Computed values

a-InGaZnO4 at a low density of 5.53 g/cm³, 9 O atoms (those within 4 Å of the defect) at an O vacancy (charge +2; the missing O was bonded to 1 In and 2 Ga; nearest metals In at 2.1 Å, Ga at 2.6 Å, Ga at 2.6 Å, In at 3.3 Å and Zn at 3.4 Å)
functional: r2SCAN meta-GGA
remark: not checked against measurements; a learned potential made the glass; without the cell's charged background, about 0.2 eV higher per unit of positive charge
site-averaged initial-state O 1s CLBE shift relative to the same sites without the defect: 0.11 eV